Calculations on Ru4ZnAl5 (P4/mmm) with DFT-r2SCAN yield an average volume of ruthenium atoms by Bader partitioning of 22.5 Å³, an average volume of zinc atoms by Bader partitioning of 16.1 Å³ and an average volume of aluminum atoms by Bader partitioning of 5.8 Å³.
Calculations on ordered PdSn0.75Ge0.25 (No. 6) with DFT-r2SCAN yield a PDOS(E_F) of palladium 4d orbitals per eV per atom of Pd of 0.15, a PDOS(E_F) of tin 5s orbitals per eV per atom of Sn of 0.073, a PDOS(E_F) of tin 5p orbitals per eV per atom of Sn of 0.26, a PDOS(E_F) of germanium 4s orbitals per eV per atom of Ge of 0.087 and a PDOS(E_F) of germanium 4p orbitals per eV per atom of Ge of 0.28.
With DFT-r2SCAN, we obtain for Ni5GaB (P4/mmm) an Im ε_inter at ħω = 0.5 eV of 70, an Im ε_inter at ħω = 0.75 eV of 49, an Im ε_inter at ħω = 1 eV of 43, an Im ε_inter at ħω = 1.25 eV of 31, an Im ε_inter at ħω = 1.5 eV of 29 and an Im ε_inter at ħω = 2 eV of 26.
With r2SCAN+rVV10, we obtain for RaAg2SnS4 (No. 23) an electron effective mass m_e* along the a direction of 0.24 m_e, an electron effective mass along b of 0.32 m_e and a conduction-band effective mass along c of 0.44 m_e.